At the r2SCAN meta-GGA level, Ca4AuSb2 (I-42d) shows a shear modulus of 19 GPa and a Young's modulus of 48 GPa.
At the r2SCAN meta-GGA level, NiPd5Pt2 (P4/mmm) shows a shear modulus of 73 GPa and a Young's modulus of 195 GPa.
According to r2SCAN meta-GGA, CaTa8O18F6 (Pmmm) has a shear modulus of 80 GPa and a Young's modulus of 188 GPa.
At the r2SCAN meta-GGA level, Lu15In4ZrN20 (R3m) shows a shear modulus of 130 GPa and a Young's modulus of 318 GPa.
According to r2SCAN+D4, Lu2C (Fd-3m) has a shear modulus of 52 GPa and a Young's modulus of 128 GPa.
According to r2SCAN+rVV10, Hf3Cu3Sn3Sb (R3c) has a shear modulus of 65 GPa and a Young's modulus of 166 GPa.
At the r2SCAN meta-GGA level, NbAu2 (I4/mmm) shows a shear modulus of 48 GPa and a Young's modulus of 132 GPa.
At the r2SCAN+rVV10 level, ErNb4Se8 (P63/mmc) shows a shear modulus of 44 GPa and a Young's modulus of 108 GPa.
At the r2SCAN meta-GGA level, TiRu4Al5 (Cmmm) shows a shear modulus of 118 GPa and a Young's modulus of 295 GPa.
At the r2SCAN+rVV10 level, Rb4SnGeSi2 (I-4) shows a shear modulus of 10 GPa and a Young's modulus of 25 GPa.
At the r2SCAN meta-GGA level, Na5CuHf3Te3O18 (P-1) shows a shear modulus of 32 GPa and a Young's modulus of 85 GPa.
According to DFT (PBEsol), TaW2MoN6 (Cmcm) has a shear modulus of 178 GPa and a Young's modulus of 434 GPa.
At the r2SCAN+rVV10 level, As2Se3 (P21/m) shows a shear modulus of 20 GPa and a Young's modulus of 48 GPa. Measurements on As2Se3 (amorphous) find a shear modulus of 7 GPa. Measurements on As2Se3 (amorphous, glass) find a Young's modulus of 18.3 GPa.
At the r2SCAN meta-GGA level, Pd3AsP3Se2 (Pbcn) shows a shear modulus of 42 GPa and a Young's modulus of 110 GPa.
At the r2SCAN+U level, Mg7MnO8 (Fm-3m) shows a shear modulus of 123 GPa and a Young's modulus of 295 GPa.
At the r2SCAN meta-GGA level, LaFe2AsN (Cmcm) shows a shear modulus of 68 GPa and a Young's modulus of 173 GPa.